DFT results

HfO2 (Pca21), La on Hf's site next to interstitial H, charge +1, spin 1/2, about C1 symmetry, nucleus: Hf with 7 O at 2.02 to 2.24 Å, 2.11 Å from the atom with the most spin / HSE06 (remark: a lower, rearranged state exists; the electron may be partly the host's own; the isotropic part lacks core polarization) / ¹⁷⁷Hf principal hyperfine coupling constant (smallest in magnitude): -23.6 MHz / ¹⁷⁷Hf principal hyperfine coupling constant (middle by magnitude): -25.3 MHz / largest-magnitude principal value of the ¹⁷⁷Hf hyperfine tensor: -27.3 MHz